Calculated properties

the reaction TaCp(CO)4* + H* → Ta(CO)4* + CpH* on N-terminated ε-TaN(10-11) was studied in rev-vdW-DF2 (remark: this method missed its lab check; only an estimate, as no saddle converged), where its transition-state energy relative to the separately adsorbed reactants equals 0.86 eV.

A Cr interstitial in zinc-blende GeSi (an ordered alloy, charge +1, spin 5/2, about Td symmetry, nucleus: Ge with 4 Si at 2.39 to 2.40 Å, 4.9 Å from the atom with the most spin, mean of 4 alike) was studied in HSE06 (remark: the isotropic part lacks core polarization), where its ⁷³Ge Fermi contact hyperfine interaction equals -1.98 MHz and its ⁷³Ge anisotropic hf coupling A_aniso (A∥ = A_iso + 2A_aniso) equals -0.07 MHz.

Within r²SCAN, Na on Ni's site in Ni3Si [Pm-3m] is found to have a Bader charge on Na of 0.73 e, an atomic magnetic moment of sodium of 0 μB, a V_rel of 7.4 Å3, a minimum Na-Ni distance of 2.50 angstrom and a minimum Na-Si distance of 2.60 angstrom.

A Hf dopant on a Si site complexed with a N dopant on an O site in α-quartz silica [P3₂21, trigonal] (charge +1, spin 1, about C1 symmetry, nucleus: O with 1 Si at 1.61 Å and 1 Hf at 1.88 Å, 2.86 Å from the atom with the most spin) was studied in r2SCAN on HSE06 geometries, where its e²qQ/h for ¹⁷O equals -2.40 MHz and its atomic spin population (Voronoi partitioning) equals 0.020 electrons.

Within r²SCAN, an O atom (bonded to 3 Ga; 2.80 Å from the defect) at an O vacancy (charge 0; the missing O was bonded to 3 Ga; nearest metals Ga at 1.5 Å, Ga at 1.7 Å, Ga at 1.9 Å, Ga at 3.6 Å and Ga at 3.6 Å) in amorphous In-Ga oxide (In:Ga = 1:5) (remark: such values missed their lab check; a learned potential made the glass) is found to have a ¹⁷O C_Q of 5.65 MHz and an electric field gradient asymmetry parameter of 0.40.

Within PBEsol on r2SCAN geometries, Mo interstitial in a-Al₂SiO₅ (charge +1, Fermi level at mid-gap, mean over cells' lowest sites) (remark: not checked against measurements; a learned potential made the glass) is found to have an insertion energy relative to bulk Mo of 4.01 eV and an insertion energy relative to an isolated Mo atom of -3.10 eV.

SiH₂CH₃* on Si-terminated Mo₃Si(110) precovered with 8.9 Si*/nm² (1.35 nm² cell) was studied in rev-vdW-DF2, where its shortest Si_ads–Si_surf distance equals 2.35 angstrom, its r(C–H) within the adsorbate equals 1.10 angstrom, its r(C–Si) within the adsorbate equals 1.88 angstrom and its r(Si–H) within the adsorbate equals 1.50 angstrom.

Within r2SCAN+rVV10, the reaction Ge-Ge + H2O → Ge-OH + H-Ge of one molecule with one Ge-Ge bond in amorphous GeSe (lowest found in a search over such bonds) (remark: this method missed its lab check on reaction energies; a learned potential made the glass) is found to have an energy of reaction from the separated gas molecule and glass, negative when energetically favored of 0.12 eV.

Within ωB97M-V//ωB97X-D3(BJ), the gas-phase reaction between Al(C₂H₅)₃ and atomic Cl yielding Al(C₂H₄)(C₂H₅)₂ and HCl by abstraction is found to have an enthalpy change of the reaction at 298 K of -71.5 kJ/mol, a ΔG_rxn (100 °C, 1 bar) of -78.3 kJ/mol, a ΔG_rxn (200 °C, 1 bar) of -81.0 kJ/mol, a ΔG_rxn (300 °C, 1 bar) of -84.0 kJ/mol and a ΔG_rxn (400 °C, 1 bar) of -87.0 kJ/mol.

Within r2SCAN+rVV10 on rescaled r2SCAN geometries, F bound to the V vacancy in hexagonal vanadium nitride [P6̄m2, hexagonal] (F next to 2 V and 4 N, including the vacancy's formation, F taken from HF with release of H2, removed V referred to the pure element) (remark: not checked against measurements) is found to have an energy of solution ΔE_sol (ZPE not included) of 7.09 eV and a solution energy including r2SCAN zero-point energy of 7.07 eV.

the first intermediate of the wet-etch step in which aqueous HF₂⁻ breaks the Si-Si bond of SiF₃-Si(OH)₃ (cluster model of silicon) (3 further explicit waters, etchant at 1 mol/L, associative path; at this point: adduct) was studied in ωB97M-V/SMD//B3LYP-D4, where its Si-Si WBO (bond to leaving group) equals 0.81, its q_IAO(central Si) equals 1.59 e and its net atomic charge of the leaving Si from IAO population analysis equals 1.44 e.

Within r2SCAN+rVV10, a shorted capacitor of wurtzite AlN (0001) between Pt(111) electrodes (8 cation planes thick, fcc Pt strained to fit the film, abrupt single-domain model, with 1 N added for each outermost cation at its top interface, polarized away from the top interface) (remark: not checked against measurements) is found to have an average out-of-plane polar displacement of cations relative to anions in the bulk of 0.59 angstrom.

An O atom (bonded to 4 Hf at 2.11 to 2.36 Å; 2.7 Å from the defect's centre; 3.4 Å into the amorphous HfO2 from the interface) at an O vacancy (charge +2; 1.9 Å into the amorphous HfO2 from the interface) in a stack of a-HfO₂/a-InGaZnO₄ stack was studied in HSE06 (remark: one small model of the interface; includes a wider rearrangement of the stack; atoms move off their sites; the defect has rebonded away from its first site), where its ground-state IAO charge of O equals -0.80 e.

An O atom (bonded to 3 In and 2 Zn; to 2 In and 2 Zn without the defect; 3.44 Å from the defect) at interstitial H (charge -1; as a hydroxyl; nearest metals Zn at 2.5 Å, Zn at 2.6 Å, In at 2.7 Å, In at 2.8 Å and In at 2.9 Å) in amorphous In-Zn-O with In:Zn = 2:1 was studied in LAK on r2SCAN geometries (remark: such values missed their lab check; a learned potential made the glass; metals trap two of the electrons, and in HSE06 such forms are almost never as stable as charge +1; includes a lasting rearrangement of the glass), where its ¹⁷O C_Q equals -1.98 MHz.

a single Ag atom adsorbed on the bare (1̄11) surface of monoclinic HfO₂ was studied in PBEsol (remark: the same calculation in r2SCAN+rVV10 missed its lab check on metal adatoms), where its adatom binding energy relative to the free atom (negative = bound) equals -0.766 eV.

Within TASK, a near-interface interstitial H atom in the HfO₂-on-GaN(0001) stack (1.2 Å into the GaN from interface 1, the Ga face, (0001), of GaN against HfO2, bonded to 1 N at charge +1, bonded to 1 Ga + 1 Hf at charge -1) (remark: one site in one model; shallow levels aren't counted; its depth differs with its charge) is found to have a thermodynamically stable charge state for EF at the GaN valence band maximum of 1 e and a stable charge state at the CBM of GaN of -1 e.

the gas-phase ligand-exchange reaction BCl(CH₂CH₃)₂ + Zn(C₂H₅)₂ → B(CH₂CH₃)₃ + Zn(C₂H₅)Cl was studied in PW6B95-D3(BJ)//ωB97X-D3(BJ) (remark: not checked against measurements), where its 298 K activation enthalpy for the singlet channel measured from the separated-reactant asymptote equals 1.8 kJ/mol.

A substitutional Al dopant complexed with a substitutional B dopant in diamond cubic silicon [Fd3̄m, cubic] (net spin 1 μB at charge -1 and 0 μB at charge -2) was studied in HSE06 + one-dimensional multiphonon theory (remark: the pair isn't bound at some charges; other routes probably dominate; such values missed their lab check badly, and real capture can be far faster), where its σn (direct multiphonon, 300 K, q = -1) equals 1e-20 cm², its σn (direct multiphonon, 150 K, q = -1) equals 2.9e-22 cm², its σn (direct multiphonon, 450 K, q = -1) equals 1e-19 cm², its electron trapping coefficient at 300 K via direct multiphonon emission, trap charge state -1 prior to capture equals 2.1e-13 cm³/s and its apparent activation energy for thermally activated electron capture, from σn(T) near 300 K, capture at charge -1 equals 0.15 eV.

Within rev-vdW-DF2, an ordered monolayer of the phosphonic acid C11H25O3P (R-PO(OH)2 → RPO3H* + ½ H2, R = undecyl) on bare Au(111) surface (3.43 molecules per nm², 1 per cell) (remark: this kind of calculation missed its lab check; without the herringbone reconstruction) is found to have a ML thickness (top atom of uncoated substrate to top atom of film, leaving out H) of 12.2 angstrom.

thermal ABC-type ALD of TiN (A = Ti(CH₃)Cl₃, B = NH₃, C = H₂) on N/Ti-terminated TiN(100) (doses: 10 Pa for 2 s then 100 Pa for 10 s then 100 Pa for 10 s, with 5 s purges) was studied in a mean-field microkinetic model on r2SCAN+rVV10//rev-vdW-DF2 (worse than guessing on published processes) (remark: this model missed its lab check; the model lacks some of a nitride's states, so a lack of growth may be false; growth from the precursor alone may be false; the model has no sink for the precursor's carbon, so any that stays limits growth; no growth of TiN; that may be false, as this functional puts deposition too far uphill), where its net N atom uptake per ALD cycle at 100 °C equals 0.00 atoms/nm², its net Ti atom uptake per ALD cycle at 100 °C equals 0.00 atoms/nm², its net N atom uptake per ALD cycle at 200 °C equals 0.00 atoms/nm², its net Ti atom uptake per ALD cycle at 200 °C equals 0.00 atoms/nm², its net N atom uptake per ALD cycle at 300 °C equals 0.00 atoms/nm² and its net Ti atom uptake per ALD cycle at 300 °C equals 0.00 atoms/nm².

Within DD-r2SCAN + one-dimensional multiphonon theory with HSE06 coupling, interstitial N in HfZrO4 [Pc] (net spin 1 μB at charge +4 and 0 μB at charge +3, in a metastable form at charge +3) (remark: one charge is never the lowest (negative U); an unsure charge correction; the host also self-traps holes; from an extrapolated curve; the repulsion is overstated; such values missed their lab check badly, and real capture can be far faster) is found to have a direct NMP hole capture cross section, 300 K, charge state +3 of 4.1e-22 cm².

An O atom (bonded to 1 In, 1 Ga and 2 Zn; 3.56 Å from the defect) at interstitial H (charge +1; as a hydroxyl; nearest metals Ga at 2.4 Å, Ga at 2.5 Å, Zn at 2.8 Å, In at 3.4 Å and Zn at 3.5 Å) in amorphous phase of In-Ga-Zn-O with 1:3:6 cation stoichiometry was studied in HSE06 on r2SCAN geometries (remark: such values missed their lab check; a learned potential made the glass; the sign means little, as η is near 1), where its ¹⁷O C_Q equals 3.35 MHz.

Within PBEsol ΔSCF on r2SCAN+rVV10 geometries, a Sn atom (in C4H12N2Sn; bonded to 2 N, and to N of the surface) of reacted Sn(NMe2)4 (split into C4H12N2Sn (on Al and N), C2H6N (on Al and N) and C2H6N (on Al)) on pristine AlN (101̄0) facet (coverage 0.59 per nm²) (remark: not checked against measurements; other products may be lower) is found to have a Sn 3d5/2 core-level shift vs. Sn bonded to 4 N in gas-phase tetrakis(dimethylamido)tin of -1.26 eV.

Within r²SCAN, Pt on Ga's site in Ga3AlP4 [P-43m] (an ordered alloy) is found to have a Pt–P nearest-neighbour bond length for charge +2 of 2.32 angstrom, a distance of the Pt atom from the lattice site, charge +2 of 0.07 angstrom, a Pt–P nearest-neighbour bond length for charge -2 of 2.33 angstrom, a distance of the Pt atom from the lattice site, charge -2 of 0.01 angstrom, a Pt–P nearest-neighbour bond length for charge -3 of 2.32 angstrom and a distance of the Pt atom from the lattice site, charge -3 of 0.02 angstrom.

an extra Ag atom in amorphous Zr2Al2O7 (charge 0, mean over cells' lowest sites) was studied in DD-PBE0 on r2SCAN geometries (remark: not checked against measurements; a learned potential made the glass; charge or spin leaves the guest in some cells), where its insertion energy relative to an isolated Ag atom equals 0.85 eV.

hexagonal silicon carbide [P6₃mc, hexagonal] (6H polytype, in tension along [10-10], other stresses relaxed) was studied in r²SCAN (remark: this method missed its lab check), where its ideal tensile strength (ITS, first local maximum in true stress) equals 52.7 GPa and its σ_ideal/E equals 0.106.

Within HSE06 at r2SCAN's lattice, In on Zn's site next to N on Se's site in zinc-blende ZnSe [F-43m] (charge 0, C3v symmetry, local vibrational mode: the highest of 2, mainly a stretch of In-N) is found to have a harmonic vibrational frequency (64-site supercell, single k-point) of 556 1/cm.

Within PBEsol ΔSCF on r2SCAN+rVV10 geometries, a Cl atom (bonded to 3 Rh of the surface) of the adsorbed product of the step SiCl4 → SiCl3* + Cl* on clean Rh(111) surface (coverage 1.01 per nm²) (remark: not checked against measurements; the product may have lower forms) is found to have a Cl 2p3/2 binding energy shift relative to Cl bonded to Si in gas-phase SiCl₄ (work function of the adsorbate-free surface added) of -2.71 eV.

A Si atom (bonded to 4 O at 1.60 to 1.70 Å; 2.5 Å from the defect's centre; 1.1 Å into the amorphous HfO2 from the SiO2/HfO2 interface nearest the channel's upper face) at an O vacancy with added H (charge +3; 2.2 Å into the amorphous HfO2 from the SiO2/HfO2 interface nearest the channel's upper face) in a stack of La-doped HfO2/SiO2 on Si(001) was studied in HSE06 (remark: one small model of the interface; includes a wider rearrangement of the stack; atoms move off their sites; the passivant doesn't stay bonded at the defect), where its ground-state IAO charge of Si equals 1.72 e.

Within rev-vdW-DF2 with HSE06 band edges, a P dopant on a Te site in sphalerite-type cadmium telluride (with the pure elements as reservoirs) (remark: not checked against measurements) is found to have a ΔHf (EF = E_VBM + Eg/2) of 1.06 eV and a lowest-formation-energy charge state at midgap of -1 e.

Within harmonic transition-state theory on optB88-vdW//rev-vdW-DF2, the reaction Cu(hfac)(cod)* → Cu(hfac)* + cod* on Al-terminated θ-CuAl2(001) precovered with 15.9 Al per nm² (1.83 nm² cell, cod: 1,5-cyclooctadiene, hfac: hexafluoroacetylacetonate) (remark: the same calculation in rev-vdW-DF2 missed its lab check on clean surfaces' barriers; the surface itself rearranges; the saddle has no imaginary mode on a rigid slab; may be too fast, as any rise to the separated fragments isn't counted) is found to have a log10 of the rate constant of the forward reaction in s⁻¹ at 200 °C of 6.8, a log10 of the rate constant of the forward reaction in s⁻¹ at 300 °C of 7.9 and a log10 of the rate constant of the forward reaction in s⁻¹ at 400 °C of 8.7.

an O vacancy with 2 H atoms added near the interface between orthorhombic Hf₀.₅Zr₀.₅O₂(100) and amorphous SiO₂ (1.8 Å into the orthorhombic Hf0.5Zr0.5O2 from interface 1) was studied in r²SCAN (remark: one site in one model; a metastable level in HSE06; the same calculation in HSE06 missed its lab check), where its Fermi energy, from the orthorhombic Hf₀.₅Zr₀.₅O₂ VBM, at which charge states +1 and 0 are equally stable equals 1.00 eV.